Calculated properties

Calculations on hexagonal LuHCl2 (space group P63/mmc) with rev-vdW-DF2 yield a formation energy per atom of -1.86 eV atom⁻¹.
With DFT-PBE, we obtain for NaMoH5 (space group P4/nmm) a formation energy per atom of 0.00 eV atom⁻¹.
Calculations on tetragonal CsCaAs (space group P4/nmm) with DFT-PBE yield a formation energy per atom of -0.87 eV atom⁻¹.
With DFT (r2SCAN), we obtain for cubic Hf2Ru6B (space group Fm-3m) a formation energy per atom of -0.41 eV atom⁻¹.